Computed values

formula, symmetry, functional, bulk modulus K [GPa]
Li₂Al₂GeTe₆, #5, r²SCAN+rVV10, 27